{"compound": "surface reaction Ru(dmbd)(CO)3* -> Ru(CH3C(CH)C(CH2)CH3)(CO)3* + H* over the (0001) facet of Ru precovered with 7.5 NH per nm²", "system": "1.59 nm² cell, dmbd: 2,3-dimethylbutadiene", "method": "r2SCAN+rVV10//rev-vdW-DF2", "remark": "the same calculation in rev-vdW-DF2 missed its lab check on clean surfaces' barriers; the layer has a lower arrangement that the search missed", "energy of the activated complex relative to the reactant in the gas phase [eV]": -2.45}